First-principles data

compound	symmetry	theory	net magnetic moment μ [μB per atom]
NbMgSr$_2$O$_6$	Fm$\bar{3}$m, No. 225	r2SCAN	0.1
ZrNaCs$_2$I$_6$	C2/m, No. 12	r²SCAN+rVV10	0.0
Pa$_2$Y$_2$Se$_7$	Imm2, No. 44	r2SCAN	0.0
La9Al3N2	P-3m1	r2SCAN	0.1
CePuI4	Imma	r²SCAN+U	1.3
Ac3Mg2TcO9	P-3m1	r2SCAN	0.1
vanadium tetrafluoride (VF$_4$)	Pbam, No. 55	r²SCAN+U+rVV10	0.2
Al$_2$MnTe$_4$	Fd$\bar{3}$m, No. 227	r²SCAN+rVV10	0.0
Nb2Fe3Co	R-3m	r2SCAN	1.6
Au$_3$Cu$_4$Mn	Pmma, No. 51	r2SCAN	0.0
PdMnS$_2$	R$\bar{3}$m, No. 166	r2SCAN	0.0
PaK$_2$F$_6$	P4$_2$/mnm, No. 136	r2SCAN	0.1